DFT results

Crystal & Space group & Case & Theory & Remark & Result \\
\hline
In$_5$As$_3$Sb$_2$ & R3m & In-site Pb (site 5 of 5), doped with 6.67% lead & GGA-PBEsol & - & calculated highest occupied to lowest unoccupied eigenvalue gap 0.000 eV \\
AuAlSe$_2$ & Pmn2$_1$ & 2D form, layer count 3 & PBE+D3 & doubtful & E$_{vac}$ − E$_{VBM}$ 5.17 eV \\
Fe4Co & I4/m & - & GGA-PBEsol & - & total magnetic moment per atom 2.28 μ_B/atom \\
TiZrPTe$_2$ & - & neutral vacancy on the Ti sublattice in a sheet, 35-atom supercell & GGA-PBEsol & - & z$_{max}$ − z$_{min}$ of the atomic positions 6.484 Å; average nearest-neighbor outward relaxation at the defect site -0.057 Å; maximum host-atom displacement 0.085 Å \\
ScNbSe4 & P2/m & sheet, 1 layer & PBE+D3(BJ) & - & ΔH$_f$ -0.97 eV atom⁻¹ \\
WMo$_2$Si$_6$(001) surface & C222 & 19.7 Å thick layer & r²SCAN & - & vacuum work function 4.06 eV \\
In$_2$NSb & P-4m2 & - & r²SCAN & - & density of electronic states g(E) within roughly 0.4 eV on either side of the Fermi level 0.420 states/eV per atom \\
In$_2$TeSe & R3m & 2D form, layer count 3 & PBEsol+D3(BJ) & doubtful & electron affinity χ 4.27 eV \\